Within r2SCAN+rVV10, As incorporated on the Ge sublattice (5-fold site) in tetragonal LaRuGe3 (I4mm) (1 in 15) is found to have a substitution energy of -0.53 eV.
Ru incorporated on the Co sublattice (site 1 of 3) in orthorhombic La2Co5B4 (Fmmm) (1 in 15) was studied in r2SCAN+rVV10, where its substitution energy equals -0.72 eV.
Within r2SCAN+SOC, Y substituting for La in LaPtBN (P4/nmm) (1 in 8) is found to have a substitution energy of -0.06 eV.
Within SG4, La incorporated on the Ca sublattice in hexagonal Ca2Mg3Ir (P6_3/mmc) (1 in 12) is found to have a substitution energy of -0.21 eV.
Within DFT (PBEsol), W incorporated on the Mg sublattice in akimotoite (MgSiO3) (R-3) (1 in 14) is found to have a substitution energy of 8.28 eV.
Ti substituting for Ta in TaRuNiCu (Pmmm) (1 in 8) was studied in HSE06 hybrid DFT (remark: doubtful: it includes the strain energy of another functional's geometry), where its substitution energy equals -0.64 eV.
Ge incorporated on the In sublattice (site 1 of 2) in rhombohedral ScInO3 (R3) (1 in 8) was studied in PET-OMat-S (machine-learned potential), where its substitution energy equals 0.96 eV.
Within r2SCAN meta-GGA, As substituting for P (next to 6 Ru and 3 Ti) in TiRuP (P31m) (1 in 9) is found to have a substitution energy of 1.11 eV.
Vanadium incorporated on the Ta sublattice in triclinic TaNb3Mo (P-1) (1 in 6) was studied in HSE06 hybrid DFT, where its substitution energy equals 0.34 eV.
Bi incorporated on the Sb sublattice (9-fold site) in hexagonal BaPd6Sb4 (P-6m2) (1 in 12) was studied in OFR2 (remark: doubtful: it includes the strain energy of another functional's geometry), where its substitution energy equals 0.61 eV.
Within DFT (PBEsol), Pb incorporated on the Ag sublattice in hexagonal SrMg9Ag2 (P6/mmm) (1 in 12) (remark: doubtful) is found to have a substitution energy of 0.17 eV.
Pt incorporated on the Zn sublattice in tetragonal Cu2ZnSnS4 (I-42m) (1 in 4) was studied in r2SCAN+rVV10, where its substitution energy equals 2.49 eV.
Within BLYP, Bi substituting for Cd in CdIn2O4 (I41/amd) (1 in 4) (remark: doubtful: it includes the strain energy of another functional's geometry) is found to have a substitution energy of 0.86 eV.
Zr substituting for Ta (site 1 of 3) in Ta3Nb2C2N3 (P3m1) (1 in 12) was studied in SOGGA11, where its substitution energy equals 0.35 eV.
Within r2SCAN+rVV10, Ag incorporated on the Al sublattice in rhombohedral perovskite BiAlO3 (1 in 8) (remark: doubtful: it includes the strain energy of another functional's geometry) is found to have a substitution energy of 9.80 eV.
Within r2SCAN+rVV10, Fe incorporated on the Si sublattice in β-SiC (1 in 27) is found to have a substitution energy of 3.79 eV.